| Compound | System | Method | Shortest Zn-Zn distance in the cluster [angstrom] | Shortest interatomic distance to W in the surface [angstrom] | Cluster net charge from Bader analysis [e] | μ_spin(cluster), Hirshfeld [μB] | Cluster–support adhesion energy, E_adh (gas-phase cluster fixed in the adsorbed geometry as reference, positive for binding) [eV] |
|---|---|---|---|---|---|---|---|
| Zn3 cluster on W(110) | lowest flat-lying form | r²SCAN+rVV10 | 2.64 | 2.56 | -0.24 | 0.0 | 5.94 |